* H transport along the coincidence interface of Rh(111) with β-Si3N4(0001), surface cell ratio 25:3, misorientation 30°, ε1 = 2% and ε2 = 2% in Si3N4: r2SCAN meta-GGA (remark: this method missed its lab check; an idealized interface) segregation energy from the energetically most favorable site in bulk rhodium (negative if exothermic) -0.75 eV
* migration of B along a Σ3 [1-10](111) symmetric tilt grain boundary in fcc-Rh: DFT (PBEsol) (remark: the same calculation in r2SCAN missed its lab check) segregation energy from the energetically most favorable site in bulk rhodium (negative if exothermic) 0.00 eV
* P diffusion along the coherent interface of Rh(111) with Ru(0001), heterointerface cell of 1:1 surface cells at 0°, Ru lattice strained to fit by -0.6% and -0.6%: DFT (PBEsol) (remark: the same calculation in r2SCAN missed its lab check; an idealized interface) segregation energy from the energetically most favorable site in bulk rhodium (negative if exothermic) -0.01 eV
* Sb diffusion along the coincidence interface of Rh(111) with Al-terminated α-Al2O3(0001), surface cell ratio 3:1, misorientation 30°, ε1 = -2.2% and ε2 = -2.2% in Al2O3: DFT (PBEsol) (remark: the same calculation in r2SCAN missed its lab check; an idealized interface; the cell's two interfaces act on each other across the thin layer) segregation energy from the energetically most favorable site in bulk rhodium (negative if exothermic) -0.95 eV